Simulation summary

Rb2PbCd2S4 (C2/m) | HSE06 | mean distance from the S site to its first shell of neighbours: 2.583 Å
MgSbS2Br (C2/m) | HSE06 | mean distance from the S site to its first shell of neighbours: 2.698 Å
LaS2 (C2/m) | HSE06 | mean distance from the S site to its first shell of neighbours: 2.731 Å
Sc2GeS4 (C2/m) | PBEsol | mean distance from the S site to its first shell of neighbours: 2.609 Å
LaNbS4 (C2/c) | PBEsol | mean distance from the S site to its first shell of neighbours: 2.396 Å
InAlS3 (Cc) | HSE06 | mean distance from the S site to its first shell of neighbours: 2.373 Å
CdZn3W4S16 (P2) | PBEsol | mean distance from the S site to its first shell of neighbours: 2.383 Å
YNbS4 (C2/c) | r2SCAN | mean distance from the S site to its first shell of neighbours: 2.400 Å
SrS4 (C2/c) | PBEsol | mean distance from the S site to its first shell of neighbours: 2.010 Å
ZnMoS4 (P2/c) | PBEsol | mean distance from the S site to its first shell of neighbours: 2.363 Å
ScGe2SbS5 (Cm) | HSE06 | mean distance from the S site to its first shell of neighbours: 2.760 Å
Nb2S5 (C2/m) | r2SCAN | mean distance from the S site to its first shell of neighbours: 2.318 Å